First-principles data

Cd3Zn3S4Se2 (P3m1), Ga substituting for Cd (site 2 of 3), 1 in 9 / MACE-MPA-0 (machine-learned potential) / ΔE_sub 0.11 eV
LiMg2Ag (Fm-3m), (110) surface, thickness t = 9.4 Å / DFT (PBE) / surface formation energy 0.80 J m-2
HgZn3S2Se2 (Amm2) / hybrid DFT (HSE06) / computed width of the largest electronic gap close to E_F 1.917 eV / computed HOMO-LUMO gap 1.917 eV
PtNiGeSi (Pmn2_1) / DFT (r2SCAN) / formation energy per atom -0.47 eV atom⁻¹